Calculated properties

AlGa2ScO6 (001) (C2/c), 7.7 Å thick
functional: HSE06
ionisation energy: 7.5 eV

Hf3Zr2TaN6 (P3m1), S substituting for N (site 5 of 6), 1 in 24
functional: r2SCAN+rVV10
substitution energy E_sub: 2.7 eV

CuPrSb2 (100) (P4/nmm), 6.5 Å thick
functional: PBEsol
work function φ: 4.0 eV

L21 InPd2Gd, Ca_Gd, 1 out of 8
functional: PBEsol
density of states within about 0.4 eV of the Fermi energy: 0.577 states/eV per atom
spin polarisation of the electronic states near the Fermi level: -3.15 %
total spin moment ms of the cell: 50.15 μB
maximum local spin moment: 6.998 μB

iodide of Millon's base (Hg2NI)
functional: PBEsol
computed energy band gap: 0.6 eV

Mo3TaSe8 (Pm), As_Se (site 7 of 8), doped with 12.5% arsenic
functional: r2SCAN+D3(BJ)
remark: doubtful: the average over energy may be far from the value at the Fermi level itself, and can even change the other way
density of states within about 0.4 eV of the Fermi energy: 0.377 states/eV per atom

D024 Pt3Ti
functional: r2SCAN+D3(BJ)-ATM+SOC
formation energy per atom: -0.9 eV/atom

WTiN2 (11-20) (P3m1), 7.6 Å thick
functional: HSE06
density of states within about 0.2 eV of the Fermi energy: 0.279 states/eV per atom

AgCuSn (I4/mmm), (100) surface, 6.2 Å film
functional: BEEF-vdW
remark: doubtful: it includes the strain energy of another functional's geometry
γ_surf: 0.7 J/m²

Pt5PdTe6S6 (Cm)
functional: r2SCAN+D3(BJ)
mean S–neighbor distance (3 nearest neighbors): 2.484 Å
mean Te–neighbor distance (3 nearest neighbors): 2.619 Å

HfNiSi2 (P4/nmm), (100) surface, 11.0 Å film
functional: PBEsol
γ_surf: 2.2 J/m²

Cr2Ti2CN3 (11-20) (R-3m), 4.4 Å thick
functional: PBEsol+DMFT
largest lasting magnetic moment of any d shell in the paramagnetic regime: 0.740 μB
largest instantaneous d-shell magnetic moment: 2.047 μB
m*/m_band: 1.577